Formula	Space group	System	Method	Remark	Density of states within about 0.4 eV of the Fermi level [states/eV per atom]
Ti$_{3}$Te$_{2}$	#139	-	optB86b-vdW	-	0.875
B2 PdAl	#221	substitutional Sn impurity at the Pd site, substituted fraction x = 1/16	HSE	-	0.235
RuNiGaAl	#47	neutral vacant Ga site, 32-atom host supercell	vdW-DF3-opt1	-	0.272
AuAg$_{8}$In$_{3}$	#156	substitutional Cd impurity at the Ag site (site 7 of 8), substituted fraction x = 1/32	r²SCAN	doubtful	0.230
La$_{2}$PdCuGe$_{2}$	#187	substitutional Si impurity at the Ge site (next to 3 Pd), x_Si = 5.56%	AM05	doubtful	0.662
Ta$_{7}$Mo	#47	neutral Mo-on-Ta antisite (site 4 of 5), 32-atom host supercell	mBEEF	-	1.133
MgCuP	#194	-	SCAN+rVV10	-	0.095
Ag$_{4}$CuIn	#8	-	HSE	-	0.238
Sc$_{8}$BiSb$_{5}$	#82	substitutional As impurity at the Sb site (site 1 of 2), substituted fraction x = 1/10	HSE	-	0.798
Si$_{4}$C$_{3}$Sn	#8	-	GFN1-xTB (tight binding)	-	0.121
SrAu4CuGa2	R-3m	Cd substituting for Cu, 1 in 4	r²SCAN	-	0.327
tetragonal Cu$_{3}$AsS$_{4}$	-	substitutional Sn impurity at the As site, substituted fraction x = 1/4	r²SCAN	-	0.315
PbOsO$_{3}$	#141	neutral Os self-interstitial, 40-atom host supercell	BEEF-vdW	-	0.547
Sc$_{2}$HfPt$_{9}$	#123	neutral Hf-on-Sc antisite, 24-atom host supercell	GGA-PBEsol	-	0.435
Mg$_{2}$La$_{3}$Cd	#38	-	BLYP	-	1.041
AgCu$_{2}$Al$_{2}$	#127	neutral Al-on-Ag antisite, 40-atom host supercell	rev-vdW-DF2	-	0.294
Cu$_{7}$Zn$_{2}$Ga$_{2}$	#44	-	GGA-PBEsol	-	0.273
PdCoO$_{2}$ delafossite	-	substitutional Be impurity at the Co site, substituted fraction x = 1/7	LDA	-	0.584
Zr6NO2	Pnnm	neutral N vacancy, 36-atom cell	LDA	-	0.624
TiRh$_{6}$Al$_{5}$	#65	neutral vacant Rh site (next to 7 Al and 1 Ti), 36-atom host supercell	r²SCAN	-	0.344
CaLa$_{2}$Pt$_{2}$	#127	neutral vacant Pt site, 30-atom host supercell	GGA-PBEsol	-	0.861
Ba3SnN	P63/mmc	-	r²SCAN	-	0.819
Ba$_{4}$CaAl$_{5}$Sn	#187	neutral Ba self-interstitial, 33-atom host supercell	r²SCAN	-	0.324
LaRh$_{6}$Si$_{3}$Sb	#187	-	HSEsol	-	0.282
CaPt$_{3}$P	#12	-	r²SCAN+SOC	-	0.399
Sr$_{2}$Zn$_{3}$InGe$_{4}$	#115	substitutional Si impurity at the Ge site (site 3 of 3), x_Si = 25%	GGA-PBEsol	-	0.237
YAuBi2	P4/mmm	neutral Y vacancy, 32-atom cell	GGA-PBEsol	-	0.492
ZrPd14Sn	P4/mmm	-	HSEsol	-	0.622
Zr$_{3}$TiTe$_{12}$	#8	-	HSE06+D3(BJ)	-	0.215
NiCu$_{6}$Ge	#38	-	GGA-PBEsol	-	0.400
ScZr$_{3}$Zn$_{8}$	#156	-	r²SCAN+D3(BJ)	-	0.852
Ba$_{2}$TiTaO$_{6}$	#225	substitutional Hf impurity at the Ta site, substituted fraction x = 1/4	LDA	-	0.206